First-principles data

Formula & Space group & System & Theory & Basal-plane ρλ [10⁻¹⁶ Ω m²] & ρλ along the c-axis [10⁻¹⁶ Ω m²] \\
\hline
tetragonal MoNi & P4/mmm, no. 123 & - & LDA (VWN) & 4.662 & 7.109 \\
rhombohedral B₂TaTi & R3̄m, no. 166 & same cell size and shape as TiTaC₂ & PBE & 8.550 & 8.419 \\
NiAs-type PtSn & - & - & PBEsol & 8.485 & 16.23 \\
tetragonal Ag₂Lu & I4/mmm, no. 139 & - & PBE & 15.86 & 17.26 \\